{"formula": "trigonal Se", "sg": "P3₁21", "xc": "diffusion Monte Carlo on cohesion (with LDA's fixed nodes)", "cohesive energy by diffusion Monte Carlo [eV per atom]": 2.415, "measured": "cohesive energy = 227 kJ/mol (atomisation energy)"}
{"formula": "AgHg₂AlS₄", "sg": "I4̄2m", "xc": "DFT (r2SCAN)", "net magnetic moment [μB/atom]": 0.00}